1. NiN4H6O4 (space group C2/m), at 6 GPa: rev-vdW-DF2 threshold energy for strong absorption (10 per micrometer) 2.340 eV, R at 589 nm 18.98 %, index of refraction at 589 nm 2.475, Im(ñ) at 589 nm 0.377, index of refraction at 193 nm 1.569, Im(ñ) at 193 nm 0.155
2. HfOI2 (space group R3m, #160), at 0.5 GPa: r²SCAN+D3(BJ) threshold energy for strong absorption (10 per micrometer) 2.971 eV, R at 589 nm 23.94 %, index of refraction at 589 nm 2.910, Im(ñ) at 589 nm 0.122, index of refraction at 193 nm 2.112, Im(ñ) at 193 nm 1.346
3. BeCu2GeS4 (space group I-4, #82), -0.5% biaxial strain in the (001) plane: DFT-PBEsol threshold energy for strong absorption (10 per micrometer) 1.664 eV, R at 589 nm 29.58 %, index of refraction at 589 nm 2.874, Im(ñ) at 589 nm 1.147, index of refraction at 193 nm 2.473, Im(ñ) at 193 nm 1.716
4. Li8SnGeO8 (space group Amm2), +3% shear strain between [010] and [001]: DFT-r2SCAN threshold energy for strong absorption (10 per micrometer) 4.601 eV, R at 589 nm 7.716 %, index of refraction at 589 nm 1.769, Im(ñ) at 589 nm 0.000, index of refraction at 193 nm 1.903, Im(ñ) at 193 nm 0.317
5. ordered Al0.875In0.125N (space group P-3m1, #164): HSE03 threshold energy for strong absorption (10 per micrometer) 6.153 eV, R at 589 nm 14.98 %, index of refraction at 589 nm 2.263, Im(ñ) at 589 nm 0.000, index of refraction at 193 nm 2.963, Im(ñ) at 193 nm 0.234
6. Pb3MoO6 (space group C2/m), -3% biaxial strain in the (001) plane: MS2 threshold energy for strong absorption (10 per micrometer) 2.053 eV, R at 589 nm 34.04 %, index of refraction at 589 nm 3.716, Im(ñ) at 589 nm 0.544, index of refraction at 193 nm 1.978, Im(ñ) at 193 nm 1.310
7. InLaGe2O7 (space group C2/m, #12): DFT-PBEsol threshold energy for strong absorption (10 per micrometer) 4.213 eV, R at 589 nm 11.89 %, index of refraction at 589 nm 2.053, Im(ñ) at 589 nm 0.000, index of refraction at 193 nm 2.265, Im(ñ) at 193 nm 0.834
8. ordered Zn0.25Cd0.75S (space group Pm, #6): DFT-PBEsol threshold energy for strong absorption (10 per micrometer) 2.988 eV, R at 589 nm 21.60 %, index of refraction at 589 nm 2.713, Im(ñ) at 589 nm 0.236, index of refraction at 193 nm 2.468, Im(ñ) at 193 nm 1.763
9. Al2GeS (space group I-42d), at 4 GPa: DFT-r2SCAN threshold energy for strong absorption (10 per micrometer) 2.539 eV, R at 589 nm 32.12 %, index of refraction at 589 nm 3.612, Im(ñ) at 589 nm 0.108, index of refraction at 193 nm 1.515, Im(ñ) at 193 nm 2.206
10. Na2ZnSiSe4 (space group I-42m, #121): DFT-r2SCAN threshold energy for strong absorption (10 per micrometer) 3.359 eV, R at 589 nm 17.99 %, index of refraction at 589 nm 2.473, Im(ñ) at 589 nm 0.039, index of refraction at 193 nm 2.286, Im(ñ) at 193 nm 1.390
11. cadmium germanium phosphide chalcopyrite: DFT-r2SCAN threshold energy for strong absorption (10 per micrometer) 2.108 eV, R at 589 nm 40.16 %, index of refraction at 589 nm 4.412, Im(ñ) at 589 nm 0.451, index of refraction at 193 nm 1.534, Im(ñ) at 193 nm 2.471 [expt.: refractive index 3.15 (chalcopyrite, at 10600 nm)]
12. Mg2ZnCdO4 (space group C2/m): DFT-HSE06 threshold energy for strong absorption (10 per micrometer) 4.583 eV, R at 589 nm 9.764 %, index of refraction at 589 nm 1.909, Im(ñ) at 589 nm 0.000, index of refraction at 193 nm 2.114, Im(ñ) at 193 nm 0.447
13. strontium calcium tungsten nitride (SrCa2WN4) (space group Pmn2_1, #31): r²SCANh threshold energy for strong absorption (10 per micrometer) 4.205 eV, R at 589 nm 15.57 %, index of refraction at 589 nm 2.303, Im(ñ) at 589 nm 0.000, index of refraction at 193 nm 2.163, Im(ñ) at 193 nm 1.135
14. barium gallium oxide (Ba2Ga2O5) (space group Imma, #74): DFT-PBEsol threshold energy for strong absorption (10 per micrometer) 3.639 eV, R at 589 nm 15.80 %, index of refraction at 589 nm 2.294, Im(ñ) at 589 nm 0.217, index of refraction at 193 nm 2.321, Im(ñ) at 193 nm 0.856
15. SrB2PtO6 (space group R-3, #148): LAK threshold energy for strong absorption (10 per micrometer) 3.147 eV, R at 589 nm 14.11 %, index of refraction at 589 nm 2.203, Im(ñ) at 589 nm 0.000, index of refraction at 193 nm 1.312, Im(ñ) at 193 nm 0.573
16. silicon disulfide (space group P-3m1, #164), on the lattice of SiSe2: HSE06+D3(BJ) threshold energy for strong absorption (10 per micrometer) 4.114 eV, R at 589 nm 20.06 %, index of refraction at 589 nm 2.623, Im(ñ) at 589 nm 0.000, index of refraction at 193 nm 3.520, Im(ñ) at 193 nm 1.759